amorphous In-Ga-Zn oxide (In:Ga:Zn = 1:1:4), O atom (bonded to 2 Ga and 1 Zn; to 2 Ga and 2 Zn without the defect; 3.34 Å from the defect) at an O vacancy holding one H (charge -1; as H on metal; the missing O was bonded to 1 In and 2 Zn; nearest metals Zn at 1.9 Å, Zn at 1.9 Å, In at 2.5 Å, Zn at 3.0 Å and Ga at 3.1 Å)
functional: DFT-r2SCAN
remark: such values missed their lab check; a learned potential made the glass; metals trap two of the electrons, and in HSE06 such forms are almost never as stable as charge +1; includes a lasting rearrangement of the glass
quadrupole coupling C_Q of ¹⁷O: 5.30 MHz
field-gradient asymmetry η: 0.76

isolated neutral Be–Te atom pair, lowest electronic state found, relative to the separated-atom limit
functional: scalar-relativistic Hartree-Fock
remark: not checked against measurements
interaction energy (0.125 Å apart): 9503.3 eV
interaction energy (0.15 Å apart): 6943.7 eV
interaction energy (0.2 Å apart): 4106.4 eV
interaction energy (0.25 Å apart): 2595.3 eV
interaction energy (0.3 Å apart): 1714.8 eV
interaction energy (0.35 Å apart): 1185.4 eV

gas-phase dissociative electron attachment e⁻ + GeMe2Br → GeMeBr⁻ + CH3
functional: CCSD(T)//ωB97X-D3(BJ)
remark: not checked against measurements
thermochemical threshold energy at 0 K: 0.57 eV

hydroxylated monoclinic HfO2(-111), with 2.3 terminal OH and 2.3 bridging OH per nm², Hf atom (in C8H20HfN2; bonded to 2 N, and to 4 O of the surface) of the adsorbed product of the step O-H* + O-Hf(NEt2)3* → (O)2Hf(NEt2)2* + HNEt2 (earlier: Hf(NEt2)4 binds at O-H and loses NEt2 as HNEt2), coverage 0.76 per nm²
functional: r²SCAN+rVV10
remark: the product may have lower forms
shortest bond length Hf-N: 2.03 Å
longest bond length Hf-N: 2.26 Å
shortest bond length Hf-O (to the surface): 1.93 Å
longest bond length Hf-O (to the surface): 2.62 Å
height above the adsorbate-free surface's top heavy atom: 0.4 Å

clean Ru(10-10), (dimethylamino)trimethylsilane adsorbed, 0.92 nm² supercell
functional: transition-state theory on r²SCAN+rVV10
remark: r2SCAN+rVV10's magnetism here may be an artefact
Arrhenius activation energy of molecular desorption (250 °C): 1.82 eV
log10 of the prefactor of molecular desorption in s⁻¹ (250 °C): 19.0
log10 of the rate constant of molecular desorption in s⁻¹ (150 °C): -2.7
log10 of the rate constant of molecular desorption in s⁻¹ (250 °C): 1.5
log10 of the rate constant of molecular desorption in s⁻¹ (350 °C): 4.3
log10 of the rate constant of molecular desorption in s⁻¹ (450 °C): 6.3

Sc-doped wurtzite GaN with Sc on 66.7% of cation sites, stress-free, Sc32Ga16N48 SQS supercell, one configuration
functional: DFT-HSE06
remark: not checked against measurements
electromechanical coupling kt²: 35.5 %

amorphous In-Ga oxide (In:Ga = 2:1), O atom (bonded to 3 In; 3.01 Å from the defect) at an O vacancy holding one H (charge -1; as H on metal; the missing O was bonded to 3 In and 1 Ga; nearest metals In at 1.7 Å, Ga at 2.2 Å, In at 2.2 Å, Ga at 2.5 Å and Ga at 3.5 Å)
functional: DFT-r2SCAN
remark: not checked against measurements; a learned potential made the glass; metals trap two of the electrons, and in HSE06 such forms are almost never as stable as charge +1; without the cell's charged background, about 0.2 eV higher per unit of positive charge; with the core hole its sign may differ
initial-state O 1s binding-energy shift (relative to its element's mean in the defect-free film): -0.49 eV
initial-state O 1s binding-energy shift (relative to the same atom without the defect): 0.11 eV

substitutional F at the O site in a-InGaZnO with In:Ga:Zn = 1:4:1, O site originally coordinated by two Zn (1.96, 1.98 Å), one Ga (2.02 Å) and one In (2.17 Å)
functional: HISS
remark: a learned potential made the glass; not checked against measurements; one site in one model
reaction energy of filling the O vacancy (negative if favourable) (from ½F2, charge 0 when empty and +1 when filled, Fermi level at the conduction band minimum): -4.49 eV
reaction energy of filling the O vacancy (negative if favourable) (from ½F2, charge +2 when empty and +1 when filled, Fermi level at the conduction band minimum): -5.61 eV

Mg+Ti co-substituted AlN in the zinc blende structure (cation site fractions: Mg 25%, Ti 25%), stress-free, Al24Mg12Ti12N48 SQS supercell, one configuration
functional: r²SCAN+rVV10
volume per cation site: 22.79 Å³

a shorted capacitor of tetragonal (P4mm) PbTiO3 (001) between Rh(001) electrodes, 17 cation planes thick, ending in TiO2, fcc Rh strained to fit the film, abrupt single-domain model
functional: r²SCAN+rVV10
remark: this method missed its lab check; carriers spilled into the film in r2SCAN+rVV10, so barriers and fields reflect a pinned band edge, not the interface; includes any change in the interface's bonding
change in the electron barrier on polarization switching (pointing away from the electrode minus toward it): 1.03 eV
change in the electron barrier on polarization switching (pointing away from the electrode minus toward it, scaled to a thick film): 1.31 eV
effective screening length: 0.063 Å

hydrogenated amorphous carbon with 36 atomic percent hydrogen (simulated as C96H54), one CO2 molecule, most favorable site in one cell, center to nearest glass atom 2.8 Å before insertion, shortest contact after insertion 2.45 Å for O–H, no thermal motion
functional: r²SCAN+rVV10
remark: the glass is a bond-switching model; for the intact gas, which may also react with the glass
harmonic wavenumber of the guest with the glass held still (7th highest mode): 70 cm-1
harmonic wavenumber of the guest with the glass held still (8th highest mode): 60 cm-1
harmonic wavenumber of the guest with the glass held still (9th highest mode): 60 cm-1

the aqueous half-reaction [SbOF2(OH)3]²⁻ + 2 H⁺ + 2 e⁻ ⇌ [SbF2(OH)3]²⁻ + H2O
functional: r²SCAN-D4/SMD//B3LYP-D4 with no outer waters
remark: the same calculation in ωB97M-V/SMD missed its lab check; the method's mean absolute error on like measurements is 0.26 V
standard reduction potential vs SHE: 0.32 V